Simulation summary

Q: What does derived from HSE06, and from the study of self-trapping (r2SCAN, with the carrier's self-interaction removed), with any spin-orbit correction give for TlAlTiGeO6 [C2]?
A: The theoretical band gap, with any spin-orbit shift, less the depth of the self-trapped electron's level is 2.94 eV.

Q: What does optB88-vdW give for MoTc7As15Te [Pm]?
A: The volume is 18 Å³/atom.

Task: estimate the r2SCAN result for CaLaAg3 [Cmcm].
Answer: density 6.50 g/cm³, energy above competing phases 20 meV/atom, cohesive energy 3.21 eV/atom and states at Fermi level 0.66 per eV per atom

Q: What does r2SCANh give for La2Ga4O9 [Pbam]?
A: The volume is 13 Å³/atom.

Q: What does RPBE give for Ni4O3(100) surface [Pm-3m]?
A: The adsorption energy of H by RPBE is -0.02 eV.

Task: estimate the r2SCAN result for La2UO6 [Immm].
Answer: volume 14 Å³/atom

Task: estimate the r2SCAN result for Zr2TiN [Immm].
Answer: bulk modulus 148 GPa

Q: What does r2SCAN give for Mg16Ge16AsN31 [P1]?
A: The density is 4.45 g/cm³, the energy above competing phases is 44 meV/atom and the cohesive energy is 4.44 eV/atom.